Computed values

crystal; space group; case; method; remark; result
diamond-cubic germanium; -; substitutional Ga complexed with substitutional Ga, spin magnetic moments of 1 and 0 μB in charge states -1 and -2, respectively; HISS + one-dimensional multiphonon theory with HSE06 coupling; "the pair isn't bound at some charges; from an extrapolated curve; other routes probably dominate; near or past the s-wave limit, so it only shows fast capture; such values missed their lab check badly, and real capture can be far faster"; σp(T = 300 K) for direct multiphonon capture of a hole at a defect of charge -2 1.2e-13 cm²
trifluoroacetylacetone (enol) adsorbed on bare C54-TiSi2(001); -; 0.64 intact molecules per nm²; optB88-vdW; "the thin slab distorts; the surface is metastable, as it has a lower form"; shortest O-Ti bond length between adsorbate and surface 1.90 Å
reaction H2* + Cl* → HCl* + H* on Al-terminated Al3Ti(110) precovered with 11.4 Cl per nm²; -; in-plane cell area 1.4 nm²; harmonic transition-state theory on rev-vdW-DF2; "this method missed its lab check on clean surfaces' barriers; the surface itself rearranges; an adsorbed state may be short-lived; the layer rearranges into a lower form than its reference; the layer has a lower arrangement that the search missed; the barrier may be far too high, as the path may not begin at the reactant's lowest pose; the layer rearranges into a higher form than its reference, and a lower one may exist; may include a further rebuilding of the surface; a lower path, on which other bonds change too, may exist; a lower path may have been missed"; "lg(kf/s⁻¹) at 200 °C, site-normalised, unit coverages -17.5; lg(kf/s⁻¹) at 300 °C, site-normalised, unit coverages -12.8; lg(kf/s⁻¹) at 400 °C, site-normalised, unit coverages -9.6"
threefold-coordinated Si atom with one dangling bond and three O neighbours, near the interface between SiO2 and Si(110); -; 4.3 Å into the amorphous SiO2 from interface 2, total charge 0, reaction: Si-H + H2O → Si-OH + H2; r2SCAN; "one path at one site in one model; may include a change elsewhere in the stack; the reactants have a lower arrangement; only H's modes are counted; not checked against measurements"; "ΔE_ZPE‡ (forward, H) -0.169 eV; ZPE(TS) − ZPE(initial state), D isotope -0.120 eV; zero-point correction to the reverse barrier with hydrogen 0.035 eV; ΔE_ZPE,rev (D) 0.025 eV; zero-point vibrational energy (ZPVE) correction to the energy of reaction, with H -0.204 eV; zero-point energy correction to the reaction energy, with deuterium -0.144 eV"
H2O2/HF oxidation of the Ge-H bond in the germanium cluster model Ge(GeH3)3-H, in water; -; 3 additional explicit water molecules, 1 M preassociated etchant, single-step oxidation; B3LYP-D4/C-PCM; "this method missed its lab check; B3LYP-D4 and ωB97M-V disagree, so the saddle may be misplaced; ωB97M-V's barriers for Ge and SiGe are far above those from measured etch rates"; ΔG(lower → upper point) at T = 25 °C using the barrier-determining pair from ωB97M-V 101.3 kJ mol⁻¹
Pt(111) with a quarter monolayer of O adsorbed at fcc hollows in a (2×2) pattern; -; "C atom (in C5H4N; bonded to N and C, and to O of the surface) of reacted pyridine (split into C5H4N (on O and Pt) and H (on Pt)), areal coverage of 0.94 per square nanometer"; PBEsol ΔSCF on r2SCAN+rVV10 geometries; "not checked against measurements; other products may be lower"; core-level C 1s binding-energy shift (relative to C bonded to H, N and C in gaseous pyridine, after adding the adsorbate-free surface's work function) 0.77 eV
uncovered (110) face of molybdenum; -; "band of the C-H stretch of CH2 bonded to three Mo (the higher in wavenumber of 2 such; one mode per cell) at the reacting site after the step Me* → CH2* + H* (earlier: Me is adsorbed alone), in-plane cell area of 1.1 nm²"; rev-vdW-DF2; "such values missed their lab check in r2SCAN+rVV10; the product may have lower forms"; harmonic wavenumber 2953 cm⁻¹
the gas-phase dissociative electron attachment e⁻ + TiCp(NMe2) → Ti(NMe2) + Cp⁻; -; -; CCSD(T)//ωB97X-D3(BJ); "not checked against measurements; a ground state's spin is unsure"; thermochemical threshold at 0 K 2.81 eV
wurtzite aluminum nitride; -; N vacancy complexed with a Zn atom occupying an Al lattice site, charge +1, spin 1/2, about Cs symmetry, nucleus: Al with 4 N at 1.84 to 1.90 Å, 3.14 Å from the atom with the most spin; PBEsol on HSE06 geometries; -; "²⁷Al nuclear quadrupole coupling constant (NQCC) -3.70 MHz; atomic spin population (Voronoi partitioning) 0.004 electrons"
a-SiO_x with x = 1.5 (simulation cell: Si44O66); -; one Ar atom, at one cell's bottleneck, in a ring of 8 Si and 7 O atoms, centred 2.11 Å from the nearest atom of the undisturbed glass, closest contact Ar to O 2.58 Å, at the transition state; r2SCAN+rVV10; the glass is a bond-switching model; "highest harmonic frequency of the guest (host atoms fixed) 250 cm⁻¹; ω_harm of the guest (2nd highest mode, fixed host) 170 cm⁻¹"
amorphous GeS2 network; -; one triplet O2 molecule, guest at the saddle point, in the migration bottleneck of one glass model, centred 2.51 Å from the nearest atom before gas insertion, tightest contact O to S 3.06 Å; r2SCAN+rVV10; "a learned potential made the glass; the search can miss sites where the gas takes an electron or reacts"; "Bader charge q_mol of the molecule -0.06 e; spin moment on the molecule normalized to the free-molecule value 0.98; bond distance within the molecule 1.226 Å; max. glass-atom displacement 0.62 Å; strain energy of the glass network 0.26 eV"
OH-terminated anatase TiO2(001) (4.7 terminal OH nm⁻²); -; C atom (bonded to 3 H and S) of intact adsorbed MeSH, areal coverage of 0.78 per square nanometer; PBEsol ΔSCF on r2SCAN+rVV10 geometries; "not checked against measurements; the real surface's full reconstruction is left out"; core-level C 1s binding-energy shift (relative to C bonded to 3 H and S in gaseous MeSH) -0.86 eV
zinc blende GaN co-doped with 6.25% Mg and 2.08% W on the cation sites; -; fully relaxed Ga44Mg3WN48 supercell, one special quasi-random structure; r2SCAN+rVV10; -; "effective coordination number of N 3.9; mean bond length around N 1.948 Å"
tantalum nitride; P-62m, no. 189; Cr at an interstitial site; r2SCAN; -; "Bader charge on Cr 0.55 e; μ(Cr) 0 μB; V_rel 12.2 Å3; closest Cr-N contact 2.17 Å; closest Cr-Ta contact 2.23 Å"
ferroelectric o-phase (Pca21) Hf0.5Zr0.5O2 (001) layer between two grounded W (110) contacts; -; 8 cation planes thick, ordered alloy, bcc W strained to fit the film, abrupt single-domain model, polarization relative to cubic fluorite, Pt replacing the metal in the top electrode's first plane, P pointing toward the top interface; LDA on r2SCAN+rVV10 geometries; "the same calculation in HSE06 missed its lab check; an electrode reconstructed"; "Φn (P pointing away from the interface) 1.43 eV; n-type Schottky barrier with polarisation pointing towards the interface 2.72 eV; hole Schottky barrier height with polarization pointing away from the interface 2.62 eV; Schottky barrier for holes ΦBp (P toward the contact) 1.32 eV"
α-cristobalite SiO2(101) with 4.9 single silanols per nm²; -; "O atom (in Cl2HOV; bonded to H and V; donating an H bond to O) of the adsorbed product of the step O-VCl3* + H2O → O-VCl2(OH)* + HCl (earlier: VCl4 binds at O-H and loses Cl as HCl), coverage 0.61 per nm²"; r2SCAN ΔSCF on r2SCAN+rVV10 geometries; "not checked against measurements; the product may have lower forms"; "XPS chemical shift of O 1s vs. O bonded to 2 H in H2O(g) -2.42 eV; O 1s XPS shift due to initial-state effects, relative to O with 2 bonded H neighbors in H2O vapor 1.03 eV; screening contribution to the O 1s binding energy shift with respect to O bound to 2 H atoms in gaseous H2O -3.45 eV"
interstitial H near the interface of Si3N4 on Si(111); -; 3.1 Å into the amorphous Si3N4 from interface 2, bonded to 2 Si at charge +1, bonded to 1 Si at charge -1, Fermi level at the VBM of Si, against H2 molecules; HSE06; "one site in one model; includes a wider rearrangement of the stack; not converged with the cell's size; not checked against measurements"; formation energy, charge state +1 -2.43 eV
Mo vacancy (V_Mo) close to the interface between amorphous SiO2 and the underlying monolayer MoS2; -; 3.1 Å from interface 2 on the monolayer MoS2 side, 6-fold S-coordinated site; HSE06+D3(BJ); one site in one model; "M_tot (spin) for charge state -2 0.00 μB; nearest S–S spacing across the vacancy for q = -2 2.02 Å; Hirshfeld spin on the main spin-bearing atom, Mo, q = -2 0.17 μB"
aqueous cleavage of the Si-C bond of the corner unit SiH-CH2 of the Si4(CH2)6 cage, H-terminated at its other corners (cluster model of SiC), by OH⁻; -; 3 extra explicit H2O, [etchant] = 1 M, direct route, no adduct; ωB97M-V/SMD//B3LYP-D4; this method missed its lab check; "ΔEel(separated reactants → reactant complex) -23.8 kJ mol⁻¹; electronic energy of the first TS for Si–C cleavage with Si–O formation, relative to separated reactants 79.3 kJ mol⁻¹; ΔE_elec(separated reactants → IM, bond cleaved, new group on the centre) 61.1 kJ mol⁻¹; electronic energy of the second saddle point (H transfer) relative to the separated-reactant asymptote 65.3 kJ mol⁻¹; electronic energy of the product complex relative to the isolated reactants -119.3 kJ mol⁻¹"
(0001) LaF3; -; reaction La(CH3CN)2* + 3 F* → La vacancy + LaF3(CH3CN)2(g) at a top La atom (originally bonded to 9 F), surface area of 1.33 nm² per cell; HSE06-D3(BJ)//r2SCAN+rVV10; "not checked against measurements; a state may be metastable"; energy required for desorption of the etch product 5.07 eV
amorphous Al2O3 (bare surface); -; etch step CF3I(g) → CF3 (on 1 O) + I (on 1 Al), with the surface's O-Al and O-Al formed, and O-Al parted (CF3I breaking its C-I bond), simulation cell of 1.11 nm²; HSE06-D3(BJ)//r2SCAN+rVV10; one patch of a glass that a learned potential made; "computed pre-reaction bandgap of the thin slab with surface states 5.36 eV; position of the slab's highest filled level prior to reaction, with the vacuum level set to zero -8.05 eV; lowest unoccupied level of the slab relative to the vacuum level before reaction -2.69 eV; computed gap between the highest occupied and lowest unoccupied levels of the thin slab at the TS, including surface states 3.12 eV; computed electronic gap of the thin slab model with surface-bound products, counting surface states 3.96 eV"
oxidative reaction of H2O2 with the Si–H bond of the silicon model cluster Si(SiH3)3–H in aqueous medium; -; alternative to the lowest reaction path found, via single-step oxidation, 4 extra explicit waters, c(etchant) = 1 mol/L; ωB97M-V/C-PCM//B3LYP-D4; this method missed its lab check; Δ‡G at 25 °C (greatest increase from the reactants or any preceding local minimum) 151.9 kJ mol⁻¹
GaN(10-10) with coadsorbed NH2 and H, one on each first-layer Ga and N atom, respectively; -; Mo atom (bonded to 2 O and 2 Cl, and to 2 N of the surface) of intact adsorbed MoO2Cl2, areal coverage of 1.01 per square nanometer; HSE06 ΔSCF on r2SCAN+rVV10 geometries; "not checked against measurements; less sure, as electrons probably drifted into a level that the hole pulls down; less sure for a transition metal in a compound"; binding-energy shift ΔEB of the Mo 3d5/2 level from that of Mo bound to 2 O and 2 Cl in gaseous MoO2Cl2 -3.33 eV
boron nitride; F-43m, no. 216; C atom occupying a B lattice site complexed with a C atom occupying a B lattice site, charge +1, spin 1/2, about Cs symmetry, nucleus: C with 3 N at 1.45 Å, part of the defect and with the most spin; DD-PBE0 on HSE06 geometries; -; "¹³C Fermi contact term a 215 MHz; dipolar ¹³C hyperfine coupling constant T (A∥ = a_iso + 2T) 77.9 MHz; atomic spin population (Voronoi partitioning) 0.605 electrons"